Compound  Symmetry  Method  Remark  Theoretical energy gap [eV]
K3BS3O12  Ibca  HSE06  -  7.30
RbMgAuTe2  Cmme  HSE06  -  2.77
Ba6Ge2F  P21/c  HSE06  -  0.00
ErBi2O4I  P4/mmm  HSE06  4f levels left out  2.20
YHf4N6  Cmcm  HSE06  -  0.00
FrLiCdPo2  I-4m2  HSE06  -  1.31
KBeInCl4  P21/m  r2SCAN+rVV10  -  4.25
Mn3Pd2Au  P4/mmm  r2SCAN  -  0.00